Simulation summary

[r2SCAN] YbPdBi (F-43m), (110) surface, 7.0 Å film: work function Φ = 3.87 eV
[r2SCAN] PtPd5 (11-20) (P-6m2), 4.1 Å film: work function Φ = 4.72 eV